{"compound": "MeOH adsorbed on bare NiSi(010), in the setting Pnma, whose b is the shortest axis", "system": "molecularly adsorbed at 0.89 per nm²", "method": "vdW-DF2", "remark": "not checked against measurements; the thin slab distorts; the surface is metastable, as it has a lower form", "Ead (negative values indicate attraction to the surface) [eV]": -0.55}